Computed values

When SrEr2Te4 (R-3m) is calculated with r2SCAN+rVV10, the enthalpy of formation is -1.7 eV/atom. When Sr5O4 (#166) is calculated with r2SCAN+rVV10, the enthalpy of formation is -2.6 eV/atom. We ran r2SCAN meta-GGA on Pd4Cu5 (I4/mmm) and found that its enthalpy of formation is -0.1 eV/atom. When WTi3N5 (#156) is calculated with r2SCAN meta-GGA, the enthalpy of formation is -1.3 eV/atom. When BaZn2(AsO4)2 (R-3) is calculated with DFT (PBEsol), the enthalpy of formation is -1.7 eV/atom. When WTa4Ge3 (#140) is calculated with r2SCAN meta-GGA, the enthalpy of formation is -0.3 eV/atom. When GaCuTeSe (#9) is calculated with r2SCAN+rVV10, the enthalpy of formation is -0.4 eV/atom. When InAu7Ni (#8) is calculated with r2SCAN meta-GGA, the enthalpy of formation is 0.0 eV/atom. We ran r2SCAN meta-GGA on NiCrP2 (#194) and found that its enthalpy of formation is -0.4 eV/atom. When SnCd3 (#221) is calculated with r2SCAN meta-GGA, the enthalpy of formation is 0.1 eV/atom. We ran r2SCAN meta-GGA on K4Ga2O3(O2)2 (C2) and found that its enthalpy of formation is -1.5 eV/atom. We ran HSE06 hybrid DFT on Mo8In15BiO48 (#35) and found that its enthalpy of formation is -1.6 eV/atom. When GaZn2Sr2LiN4 (#12) is calculated with r2SCAN meta-GGA, the enthalpy of formation is -0.6 eV/atom. When NiAgF3 (#63) is calculated with r2SCAN meta-GGA, the enthalpy of formation is -1.8 eV/atom. We ran r2SCAN meta-GGA on ZnCuRbTe2 (#119) and found that its enthalpy of formation is -0.6 eV/atom. When InGaAs2 (P-42c) is calculated with r2SCAN meta-GGA, the enthalpy of formation is -0.4 eV/atom. We ran r2SCAN meta-GGA on ZnCdHg2S4 (#3) and found that its enthalpy of formation is -0.5 eV/atom. We ran r2SCAN meta-GGA on NaInO2 (R-3m) and found that its enthalpy of formation is -1.9 eV/atom. When AuCuPd5RuSc8 (#129) is calculated with r2SCAN meta-GGA, the enthalpy of formation is -0.8 eV/atom. We ran HSE06+D3 on As15Te2S16Br15 (#1) (spin-unpolarized) and found that its enthalpy of formation is -0.2 eV/atom. We ran r2SCAN meta-GGA on W7As2 (#139) and found that its enthalpy of formation is 0.1 eV/atom. When Zr2GeSeS4 (#62) is calculated with r2SCAN meta-GGA, the enthalpy of formation is -1.4 eV/atom. When AlAgLi2As2 (#134) is calculated with r2SCAN+rVV10, the enthalpy of formation is -0.4 eV/atom. We ran r2SCAN meta-GGA on RhScGe (#46) and found that its enthalpy of formation is -1.1 eV/atom. When Bi2Sn12HgPt2Ir11 (#166) is calculated with r2SCAN meta-GGA, the enthalpy of formation is -0.3 eV/atom. We ran r2SCAN meta-GGA on Sn3Ni4 (#6) and found that its enthalpy of formation is -0.2 eV/atom. When trigonal lithium sodium sulfate is calculated with r2SCAN meta-GGA, the enthalpy of formation is -2.0 eV/atom. We ran HSE06 hybrid DFT on antimony pentoxide (#15) and found that its enthalpy of formation is -1.2 eV/atom. As measured, Sb2O5 (C2/c) has a formation enthalpy of -232 kcal/mol (298 K). We ran r2SCAN meta-GGA on Ag3Pt4V (#166) and found that its enthalpy of formation is -0.2 eV/atom. We ran HSE06+D3 on LuGeSe3 (#163) and found that its enthalpy of formation is -1.2 eV/atom. We ran vdW-DF3-opt2 on GaO2H2F (#14) and found that its enthalpy of formation is -1.7 eV/atom. When Pt3Tc (#166) is calculated with r2SCAN meta-GGA, the enthalpy of formation is -0.1 eV/atom.